Computed values

According to r2SCAN+U, Cd2Ga3CrO8 [R-3m] has an average volume of cadmium atoms by Bader partitioning of 16.2 Å^3, an average volume of gallium atoms by Bader partitioning of 7.3 Å^3, an average volume of chromium atoms by Bader partitioning of 8.1 Å^3 and an average volume of oxygen atoms by Bader partitioning of 12.2 Å^3.

According to r2SCAN+rVV10, Ga2AlTe3 [C2/m] has an average volume of gallium atoms by Bader partitioning of 18.9 Å^3, an average volume of aluminum atoms by Bader partitioning of 11.5 Å^3 and an average volume of tellurium atoms by Bader partitioning of 44.0 Å^3.

According to r²SCAN, Sr3Tl5 [Cmcm] has an average volume of strontium atoms by Bader partitioning of 21.7 Å^3 and an average volume of thallium atoms by Bader partitioning of 38.7 Å^3.

According to r²SCAN, Ca2Au4Zn3Al [P-4m2] has an average volume of calcium atoms by Bader partitioning of 14.6 Å^3, an average volume of gold atoms by Bader partitioning of 28.9 Å^3, an average volume of zinc atoms by Bader partitioning of 15.4 Å^3 and an average volume of aluminum atoms by Bader partitioning of 10.1 Å^3.

At the r2SCAN+rVV10 level, C12H12ClFN2O3 [P-1] shows an average volume of carbon atoms by Bader partitioning of 8.9 Å^3, an average volume of hydrogen atoms by Bader partitioning of 6.2 Å^3, an average volume of oxygen atoms by Bader partitioning of 15.7 Å^3, an average volume of nitrogen atoms by Bader partitioning of 11.5 Å^3, an average volume of chlorine atoms by Bader partitioning of 30.7 Å^3 and an average volume of fluorine atoms by Bader partitioning of 17.0 Å^3.

According to r²SCAN, ordered RhSn0.5Ge0.5 [Pmmn] has an average volume of rhodium atoms by Bader partitioning of 18.0 Å^3, an average volume of tin atoms by Bader partitioning of 19.0 Å^3 and an average volume of germanium atoms by Bader partitioning of 13.7 Å^3.

According to r²SCAN, Na2ZnSiO4 [Pc] has an average volume of sodium atoms by Bader partitioning of 8.7 Å^3, an average volume of zinc atoms by Bader partitioning of 11.1 Å^3, an average volume of silicon atoms by Bader partitioning of 2.9 Å^3 and an average volume of oxygen atoms by Bader partitioning of 17.1 Å^3.

According to r²SCAN, La2PdZn3 [Fmmm] has an average volume of lanthanum atoms by Bader partitioning of 23.3 Å^3, an average volume of palladium atoms by Bader partitioning of 26.1 Å^3 and an average volume of zinc atoms by Bader partitioning of 21.0 Å^3.

At the r²SCAN level, CaAg3O(PO4)3 [P21/m] shows an average volume of silver atoms by Bader partitioning of 14.1 Å^3, an average volume of calcium atoms by Bader partitioning of 12.4 Å^3, an average volume of phosphorus atoms by Bader partitioning of 2.9 Å^3 and an average volume of oxygen atoms by Bader partitioning of 14.8 Å^3.

At the r²SCAN level, Sr2Rh4SbAs3 [P-4m2] shows an average volume of strontium atoms by Bader partitioning of 17.6 Å^3, an average volume of rhodium atoms by Bader partitioning of 20.1 Å^3, an average volume of antimony atoms by Bader partitioning of 21.0 Å^3 and an average volume of arsenic atoms by Bader partitioning of 19.7 Å^3.

At the r²SCAN level, TaRh2Au [P4/mmm] shows an average volume of tantalum atoms by Bader partitioning of 12.6 Å^3, an average volume of rhodium atoms by Bader partitioning of 15.6 Å^3 and an average volume of gold atoms by Bader partitioning of 17.3 Å^3.

At the r2SCAN+rVV10 level, Sr2PdAu3Bi4 [P-4m2] shows an average volume of strontium atoms by Bader partitioning of 21.5 Å^3, an average volume of palladium atoms by Bader partitioning of 23.7 Å^3, an average volume of gold atoms by Bader partitioning of 28.9 Å^3 and an average volume of bismuth atoms by Bader partitioning of 29.3 Å^3.